Simulation summary

[PET-OMat-S (machine-learned potential)] NbW6 in No. 69, -1% axial strain in the [001] direction: volume = 16 A^3/atom
[r2SCAN+D4] epsilon-InSe in P-6m2: volume = 30 A^3/atom